First-principles data

DFT-PBEsol predicts that Ca2Sb (calcium antimonide) (I4/mmm) (at the lattice parameters of Ca2Bi) has an average distance from each atom to its closest neighbor of 3.223 Å and an average nearest-neighbor distance at the 9-coordinate Sb site of 3.356 Å.
DFT-PBE gives GaAl2PAs2 (Cm) a ΔH_f of -0.48 eV per atom.
DFT-PBEsol gives VNbCN (R3m) a phonon-limited in-plane resistivity ρ_ab at 300 K of 44.77 uOhm cm, a phonon-limited resistivity along the c axis at 300 K of 76.81 uOhm cm, an electron-phonon coupling strength λ of 1.046 and a 300 K electron mean free path of 1.877 nm.
PBE+D3(BJ) predicts that rock-salt SrS (+1.5% biaxial strain parallel to (001)) (remark: doubtful) has a CBM effective mass of 0.43 m_0.
DFT-PBEsol gives Ti2CGe MAX phase (P63/mmc) (+0.75% uniaxial deformation along [0001]) a phonon-limited in-plane resistivity ρ_ab at 300 K of 14.88 uOhm cm, a phonon-limited resistivity along the c axis at 300 K of 18.60 uOhm cm, an electron-phonon coupling strength λ of 0.305 and a 300 K electron mean free path of 8.853 nm. Experiment gives unstrained Ti2CGe (211 MAX phase, P63/mmc) a resistivity of 30 μΩ cm (300 K).
DFT-PBEsol predicts that rock-salt TaC (Fm-3m) (+0.8% biaxial strain parallel to (001)) has an ab-plane ρ × λ of 6.960 10⁻¹⁶ Ω m², a ρ_0λ along c of 7.009 10⁻¹⁶ Ω m², an elastic strain energy of 3.556 meV atom⁻¹ and a direction-averaged in-plane stress σ_ip (positive for tension) of 6.435 GPa.
DFT (LDA) gives alpha-Sn (Fd-3m) (remark: doubtful) a density of states N(E) averaged over approximately E_F ± 0.2 eV of 0.053 states/eV per atom.
DFT-PBEsol predicts that zinc-blende InAs (F-43m) (at 3 GPa) has a bulk elastic modulus of 70 GPa. As measured, InAs (zincblende, F-43m) at ambient pressure has a bulk modulus of 60 GPa.